Computed values

At the B2GP-PLYP-D3(BJ)//ωB97X-D3(BJ) level, gaseous CH3CF2CH3 (name: 2,2-difluoropropane) shows a vertical ionization energy of 12.10 eV and an adiabatic ionization energy of 11.12 eV.
At the r2SCAN-D4//ωB97X-D3(BJ) level, gaseous ZrCl2(OiPr) (name: dichloro(isopropoxo)zirconium) (remark: not checked against measurements) shows a vertical ionization energy of 7.18 eV, an adiabatic ionization energy of 6.91 eV, a vertical electron affinity of 0.65 eV, an adiabatic electron affinity of 0.73 eV and an anion vertical detachment energy of 0.78 eV.
At the r2SCAN-D4//ωB97X-D3(BJ) level, gaseous InFI2 (name: fluorodiiodoindium) (remark: not checked against measurements) shows a vertical ionization energy of 9.57 eV, an adiabatic ionization energy of 9.61 eV and an adiabatic electron affinity of 2.51 eV.
At the ωB97M-V//ωB97X-D3(BJ) level, gaseous MnCl(CO)5 (name: pentacarbonylchloromanganese) (remark: not checked against measurements; the double hybrid and the other functionals disagree) shows a vertical ionization energy of 8.75 eV and a vertical electron affinity of 0.25 eV.
According to B2GP-PLYP-D3(BJ)//ωB97X-D3(BJ), gaseous SnCl3(NCO) (name: trichloro(isocyanato)tin) (remark: not checked against measurements) has a vertical ionization energy of 11.59 eV, an adiabatic ionization energy of 10.93 eV, a vertical electron affinity of 1.25 eV, an adiabatic electron affinity of 2.54 eV and an anion vertical detachment energy of 3.87 eV.
At the r2SCAN-D4//ωB97X-D3(BJ) level, gaseous Rh(PMe3) (name: (trimethylphosphine)rhodium) (remark: not checked against measurements) shows a vertical ionization energy of 6.23 eV and an adiabatic ionization energy of 6.07 eV.
According to r2SCAN-D4//ωB97X-D3(BJ), gaseous Si(OEt)2 (name: diethoxosilicon) (remark: not checked against measurements) has a vertical ionization energy of 8.71 eV and an adiabatic ionization energy of 8.01 eV.
According to ωB97M-V//ωB97X-D3(BJ), gaseous Ru(allyl)Br(CO) (name: (allyl)bromo(carbonyl)ruthenium) (remark: not checked against measurements) has a vertical ionization energy of 8.47 eV, an adiabatic ionization energy of 8.13 eV, a vertical electron affinity of 0.82 eV, an adiabatic electron affinity of 1.82 eV and an anion vertical detachment energy of 2.88 eV.
At the ωB97M-V//ωB97X-D3(BJ) level, gaseous NbOF (name: fluorooxoniobium) (remark: not checked against measurements) shows a vertical ionization energy of 8.02 eV and an adiabatic ionization energy of 7.92 eV.
At the ωB97M-V//ωB97X-D3(BJ) level, gaseous Ga(O2CH)2 (name: bis(formato)gallium) (remark: not checked against measurements) shows a vertical ionization energy of 8.67 eV, an adiabatic ionization energy of 7.09 eV, a vertical electron affinity of 1.56 eV, an adiabatic electron affinity (the anion is rearranged) of 2.69 eV and an anion vertical detachment energy (the anion is rearranged) of 3.80 eV.
According to PBE0-D3(BJ)//ωB97X-D3(BJ), gaseous AlMe2(NEt2) (name: (diethylamido)dimethylaluminium) has a vertical ionization energy of 7.79 eV.
According to r2SCAN-D4//ωB97X-D3(BJ), gaseous FNO (name: nitrosyl fluoride) (remark: not checked against measurements) has a vertical ionization energy of 12.94 eV, an adiabatic ionization energy (the cation is in loosely held pieces) of 12.25 eV, a vertical electron affinity of 0.33 eV, an adiabatic electron affinity (the anion is much stretched) of 1.32 eV and an anion vertical detachment energy (the anion is much stretched) of 2.14 eV.
According to PBE0-D3(BJ)//ωB97X-D3(BJ), gaseous NiF2 (name: nickel difluoride) (remark: not checked against measurements) has a vertical ionization energy of 12.18 eV, an adiabatic ionization energy of 11.97 eV, a vertical electron affinity of 2.06 eV, an adiabatic electron affinity of 2.14 eV and an anion vertical detachment energy of 2.39 eV.
According to r2SCAN-D4//ωB97X-D3(BJ), gaseous PdF3 (name: palladium trifluoride) (remark: not checked against measurements; the double hybrid and the other functionals disagree) has a vertical ionization energy of 11.85 eV.
According to B2GP-PLYP-D3(BJ)//ωB97X-D3(BJ), gaseous CHFClBr (name: bromochlorofluoromethane) has a vertical ionization energy of 11.06 eV and an adiabatic ionization energy of 10.69 eV.
According to r2SCAN-D4//ωB97X-D3(BJ), gaseous AlMe (name: methylaluminium) (remark: this method's mean absolute error is over its lab check's limit) has a vertical ionization energy of 7.59 eV.
At the B2GP-PLYP-D3(BJ)//ωB97X-D3(BJ) level, gaseous NiCl2(NHMe2) (name: dichloro(dimethylamine)nickel) (remark: not checked against measurements) shows a vertical ionization energy of 9.93 eV, a vertical electron affinity of 2.26 eV, an adiabatic electron affinity of 2.35 eV and an anion vertical detachment energy of 2.50 eV.
At the ωB97M-V//ωB97X-D3(BJ) level, gaseous AlO(OH) (name: hydroxooxoaluminium) (remark: not checked against measurements) shows a vertical ionization energy of 9.89 eV, an adiabatic ionization energy of 9.60 eV, a vertical electron affinity of 0.71 eV, an adiabatic electron affinity of 1.15 eV and an anion vertical detachment energy of 2.02 eV.
At the CCSD(T)//ωB97X-D3(BJ) level, gaseous GeMeEt (name: ethyl(methyl)germanium) (remark: not checked against measurements) shows a vertical ionization energy of 8.25 eV, an adiabatic ionization energy of 7.81 eV, a vertical electron affinity of 0.48 eV, an adiabatic electron affinity of 0.59 eV and an anion vertical detachment energy of 0.63 eV.
At the ωB97M-V//ωB97X-D3(BJ) level, gaseous Mo(iPrCp) (name: (isopropylcyclopentadienyl)molybdenum) shows a vertical ionization energy of 5.91 eV.
According to CCSD(T)//ωB97X-D3(BJ), gaseous ZrMeCl3 (name: trichloro(methyl)zirconium) (remark: not checked against measurements) has a vertical ionization energy of 10.57 eV, an adiabatic ionization energy of 9.64 eV, a vertical electron affinity of 0.59 eV, an adiabatic electron affinity of 1.19 eV and an anion vertical detachment energy of 1.80 eV.
At the ωB97M-V//ωB97X-D3(BJ) level, gaseous [AlI3]2 (name: aluminium triiodide dimer) shows a vertical ionization energy of 9.27 eV.
According to ωB97M-V//ωB97X-D3(BJ), gaseous SbF2 (name: antimony difluoride) (remark: not checked against measurements) has a vertical ionization energy of 8.76 eV, an adiabatic ionization energy of 8.65 eV, a vertical electron affinity of 1.24 eV, an adiabatic electron affinity of 1.41 eV and an anion vertical detachment energy of 1.52 eV.
At the PBE0-D3(BJ)//ωB97X-D3(BJ) level, gaseous GaH2Me (name: dihydrido(methyl)gallium) shows a vertical ionization energy of 10.25 eV.